First-principles data

formula & case & theory & remark & quadrupole coupling constant C_Q of ¹¹⁵In [MHz] & EFG tensor asymmetry \\
\hline
amorphous InGaZnO4 (cooled at 270 K/ps) & In atom (with a share of the trapped electrons; neighbours O at 2.12, 2.17, 2.24 and 2.29 Å; nearest metal Zn at 2.60 Å; 1.85 Å from the defect) at an O vacancy (charge 0; the missing O was bonded to 2 In, 1 Ga and 1 Zn; nearest metals Zn at 1.8 Å, In at 1.9 Å, In at 2.7 Å, Ga at 3.3 Å and Ga at 3.5 Å) & HSE06 on r²SCAN geometries & such values missed their lab check, which had only other elements; a learned potential made the glass; includes a lasting rearrangement of the glass & -377 & 0.48 \\